When anatase titanium(IV) oxide (uniaxially strained by +1.6% along [001], zero transverse strain) is calculated with DFT-r2SCAN, the E(ε) − E(0) is 1.887 meV per atom and the longitudinal stress in uniaxial tension (+) or compression (−) is 3.298 GPa.
When NbTi2Ru [P4/mmm] is calculated with DFT-PBEsol (remark: without LO-TO splitting), the ω_max(Γ) is 300 cm-1.
When In2Al2P3Sb [R3m] (+1% biaxial strain in the (11-20) plane) is calculated with DFT-r2SCAN, the frequency of the lowest Γ-point optical mode (negative values denote imaginary frequencies) is 45.69 cm-1.
We ran DD-PBE0 on AsISr₂ [R-3m, No. 166] and found that its calculated band gap Eg is 2.52 eV.
We ran DFT-PBEsol on half-Heusler CoGeV and found that its V/N is 13.4 Å^3/atom.
We ran DFT-r2SCAN on AlCdLaY [F-43m, No. 216] and found that its electron-phonon resistivity at 300 K is 51.1 μΩ-cm.
We ran SevenNet-0 (machine-learned potential) on In2Ga2As3Sb [P3m1] (at 2 GPa) (remark: without LO-TO splitting) and found that its ω_max(Γ) is 225 cm-1.
When Ca₃S₂SrTe₂ [Cmmm, No. 65] is calculated with PET-MAD-S 1.6 (machine-learned potential), the G_VRH is 30.60 GPa, the VRH-averaged elastic modulus E is 74.94 GPa, the Γ-point frequency of the computational cell's topmost phonon branch is 265.6 cm-1, the ΔE_mix vs. Cmmm SrCa₃S₄ and Cmmm SrCa₃Te₄ is 93.17 meV per atom, the Poisson's ratio (Voigt–Reuss–Hill average) is 0.224 and the longitudinal wave velocity of the polycrystalline aggregate is 4.780 km/s.